Calculated properties

Formula	Symmetry	Method	Remark	Bulk over shear modulus	Longitudinal sound speed [km/s]	Transverse sound speed [km/s]	Mean sound speed [km/s]	Debye temperature [K]	Minimum lattice thermal conductivity [W/(m K)]
Y5Zr4	I4/mmm	r2SCAN	metallic, and in good metals electrons carry most of the heat	2.36	3.95	2.06	2.30	225	0.48